InB3N3Sb (Pmm2), at 2 GPa / PBE+D3(BJ) (remark: doubtful) / density of states within about 0.2 eV of the Fermi level 0.215 states/eV per atom
GaBAsSb (Pmm2), +3% uniaxial strain along [100] / RPBE (remark: doubtful) / density of states within about 0.2 eV of the Fermi level 0.047 states/eV per atom
trigonal LuTiSeO$_6$ (P312), with the lattice vectors of LuTiSO$_6$ / r²SCAN / density of states within about 0.2 eV of the Fermi level 0.479 states/eV per atom
hexagonal dimanganese antimonide (P$\bar{6}$2m) / PBE / density of states within about 0.2 eV of the Fermi level 0.986 states/eV per atom / spin polarisation near the Fermi level -69.13 % / largest spin moment on one atom 3.086 μB [measured: Mn2Sb (Cu2Sb type, P4/nmm): ordered moment = 2.13 μB (for Mn, M(I) site)]
cubic ReRu (Pm$\bar{3}$m) / LDA / density of states within about 0.2 eV of the Fermi level 1.860 states/eV per atom / mean Fermi velocity 3.699 10⁵ m/s / largest spin moment on one atom 0.000 μB
tetragonal CoNiSi$_4$ (P4/mmm), under an applied pressure of 3 GPa / PBEsol / density of states within about 0.2 eV of the Fermi level 0.180 states/eV per atom
orthorhombic HfTiSiGe (Pmm2) / PBE / density of states within about 0.2 eV of the Fermi level 0.514 states/eV per atom
hexagonal AgAl (P6$_3$/mmc), with the lattice vectors of CoAl / LDA / density of states within about 0.2 eV of the Fermi level 0.247 states/eV per atom
trigonal FeNiTe$_2$ (P$\bar{3}$m1), ε$_{biax}$ = -4.5% in the (10$\bar{1}$0) plane, all other strains zero / PBE / density of states within about 0.2 eV of the Fermi level 0.793 states/eV per atom / mean Fermi velocity 3.519 10⁵ m/s
trigonal Hf$_2$SSe$_2$Te (P3m1) / rev-vdW-DF2 / density of states within about 0.2 eV of the Fermi level 0.162 states/eV per atom
rhombohedral Cu$_2$Pt (R32) / optB86b-vdW / density of states within about 0.2 eV of the Fermi level 0.508 states/eV per atom
AgNS2 (Imm2) / revTPSS (remark: doubtful) / density of states within about 0.2 eV of the Fermi level 0.402 states/eV per atom